Simulation summary

Calculations on Al2BaO4 [C2] with HSE06 yield a theoretical electronic band gap of 5.6 eV. In the lab, Al2BaO4 (P63) shows a band gap of 5.8 eV (approximate).

With HSE06, we obtain for ordered Hg0.2Zn0.8S [I-4] (+1.6% biaxial strain in (001), no Poisson relaxation) a theoretical electronic band gap of 2.4 eV.

With HSE06, we obtain for CF2GeLa2N4 [C2/m] a theoretical electronic band gap of 3.3 eV.

With DD-r²SCANH, we obtain for AlC2O6Rb [R-3] (cell parameters taken from KAlC2O6) a theoretical electronic band gap of 9.2 eV.

Calculations on AlMgSn2Sr [I-4m2] with HSE12 yield a theoretical electronic band gap of 0.0 eV.

With HISS+SOC, we obtain for MoN2Ti2V [Imm2] (-3% uniaxial deformation along [001], cell otherwise fixed) a theoretical electronic band gap of 0.0 eV.

Calculations on AgIn2PS2 [I-4m2] with HSE06 yield a theoretical electronic band gap of 1.2 eV.

Calculations on YSi2TaO8 [I-4m2] with DD-RSH-CAM yield a theoretical electronic band gap of 6.6 eV.

With HSE06, we obtain for BaCu2GeS3Se [P1] (+2% (100) biaxial strain) a theoretical electronic band gap of 2.0 eV.

With GW (G₀W₀@PBEsol), we obtain for S2SeY2 [Immm] (under +4.5% shear between [010] and [100]) a theoretical electronic band gap of 2.9 eV.

Calculations on Ba3Ca2Eu3Mg4 [I4/mmm] with HSE06 (remark: not the ground state) yield a theoretical electronic band gap of 0.0 eV.

Calculations on CdCu2S4Ti [I-42m] with DD-RSH-CAM+SOC yield a theoretical electronic band gap of 2.2 eV.

Calculations on Ru2Si3 [I4/mmm] with r²SCAN+D3(BJ) yield a theoretical electronic band gap of 0.0 eV. Experimentally, Ru2Si3 (orthorhombic, Pbcn) has a band gap of 0.7 eV (bulk sample, from intrinsic conduction, high-temperature resistivity).

Calculations on Cl7RbSc2 [Cmmm] with PBEsol yield a theoretical electronic band gap of 2.5 eV.

Calculations on Al4Pt [R-3m] with HSE06 yield a theoretical electronic band gap of 0.0 eV.

With HSE06, we obtain for CoIr3S4Sb4 [R3] a theoretical electronic band gap of 1.9 eV.